Simulation summary

crystal; symmetry; method; bulk modulus B0 [GPa]
GaBiS3; P21/m, monoclinic; PBEsol; 23